DFT results

DFT (r2SCAN) predicts that S(Cl) (site 2 of 2) in rubidium chloride in R3m (12.5% S substitution) has a net magnetic moment of the simulation cell (spin only) of 1 μB.
hybrid DFT (HSE06) predicts that neutral V(Ba) in BaZnGa2Al in I-4m2 (supercell of 25 atoms) has a density of electronic states g(E) within roughly 0.4 eV on either side of the Fermi level of 0.326 states/eV per atom.
HISS gives neutral V(Zn) (site 1 of 2) in TaPd5Zn4 in P4/mmm (supercell of 40 atoms) a density of electronic states g(E) within roughly 0.4 eV on either side of the Fermi level of 0.267 states/eV per atom.
rev-vdW-DF2 gives Pt(Ni) in SrNi2Zn3 in P6/mmm (1-in-12 replacement) (remark: doubtful: it includes the strain energy of another functional's geometry) a substitutional energy of -1.0 eV.
DFT-PBEsol predicts that ZrRhGa in Amm2 has a density of electronic states g(E) within roughly 0.4 eV on either side of the Fermi level of 0.724 states/eV per atom.
DFT-PBEsol predicts that Bi(Ge) in LaRh6Ge3As in P-6m2 (1-in-9 replacement) has a substitutional energy of 1.9 eV.
PET-OMAD-S (machine-learned potential) gives Hf2Al in P6_3/mmc a K0 of 109 GPa.
hybrid DFT (HSE06) predicts that neutral Ge(Si) (site 2 of 3) in Co2Ni2Si3Ge5 in Cm (supercell of 36 atoms) has a density of electronic states g(E) within roughly 0.4 eV on either side of the Fermi level of 0.193 states/eV per atom.